Simulation summary

r²SCAN run on low-density a-InGaZnO₄ (ρ = 5.53 g/cm³), In atom (bonded to 5 O; to 6 O without the defect; 2.57 Å from the defect) at an O vacancy holding two H (charge +2; as one H on metal and a hydroxyl; the missing O was bonded to 4 In; nearest metals In at 2.3 Å, In at 2.3 Å, In at 2.3 Å, In at 2.6 Å and Ga at 3.6 Å) (remark: such values missed their lab check, which had only other elements; a learned potential made the glass) finished: quadrupole coupling constant C_Q of ¹¹⁵In = 334 MHz, η_Q = 0.41